Task: estimate the r²SCAN result for Mg2InAsN4 (Pmn21).
Answer: ρ 4.79 g/cc, E_compound − E_competing phases -12 meV/atom and cohesive energy (E_coh) 4.01 eV atom⁻¹

Task: estimate the GGA-PBEsol result for Mg2LaP2 (P-3m1, trigonal).
Answer: ρ 3.81 g/cc, E_compound − E_competing phases -49 meV/atom and electronic DOS g(EF) 0.34 per eV per atom

Q: What does r²SCAN give for Cd5Li2O5 (C2/m, monoclinic)?
A: The ρ is 6.79 g/cc, the E_compound − E_competing phases is 48 meV/atom, the cohesive energy (E_coh) is 3.18 eV atom⁻¹ and the electronic DOS g(EF) is 0.04 per eV per atom.

Task: estimate the r²SCAN result for Mg2GaSbN4 (Pmn21).
Answer: ρ 4.79 g/cc, E_compound − E_competing phases 0 meV/atom and cohesive energy (E_coh) 4.06 eV atom⁻¹